formula & space group & system & method & remark & result \\
\hline
intermetallic MgHg3RhNi & C2/m & under 4 GPa & GGA-PBEsol & - & density of states within about 0.2 eV of the Fermi level 0.423 states/eV per atom \\
ordered BeSiP1.5Sb0.5 & C2 & - & PBEsol+SOC & - & formation energy -0.22 eV/atom \\
ordered Ga0.125Al0.875N & Cmmm & (001)-plane biaxial strain: -1% & r²SCAN & - & longest distance from Al to its first shell of neighbours 2.027 Å; strain normal to the (001) plane 0.293 % \\
hafnium vanadium fluoride (HfVF6) & Fm-3m & - & QSGW & - & calculated band gap 6.89 eV \\
InCoF6 & R-3 & - & r²SCAN & - & lattice constant c 13.90 Å; density 4.566 g/cm³; mean distance to the nearest neighbour 1.932 Å \\
ordered Hf1.5Zr0.25Ti0.25Pd & I4mm & - & HSE & - & volume 19.1 Å³/atom \\
barium rhodium cobalt phosphide (BaRhCoP2) & I-4m2 & - & r²SCAN & without LO-TO splitting & highest zone-center phonon 379 cm-1 \\
Y2Sc2Se3S & Pm & -3% biaxial strain in the (001) plane & r²SCAN & - & volume 20.8 Å³/atom \\
Ba2HfZrO6 & Fm-3m & -3% biaxial strain in the (001) plane & HSE & - & calculated smallest direct gap 4.889 eV; energy relative to the unstrained cell 35.10 meV/atom; mean in-plane stress, positive in tension -13.37 GPa \\
intermetallic Sc2NbZn & P4/mmm & (100)-plane biaxial strain: -3.6% & r²SCAN & - & lattice constant c 7.697 Å; density 5.503 g/cm³; mean distance to the nearest neighbour 2.883 Å; shortest distance from Sc to its first shell of neighbours 2.839 Å; longest distance from Sc to its first shell of neighbours 3.228 Å; strain normal to the (100) plane 3.255 % \\
lanthanum platinum germanide (LaPtGe3) & I4mm & - & DFT-LDA & - & density of states within about 0.2 eV of the Fermi level 0.261 states/eV per atom \\
copper mercury aluminum selenide (CuHg2AlSe4) & I-4 & - & GGA-PBEsol & - & volume 24.7 Å³/atom \\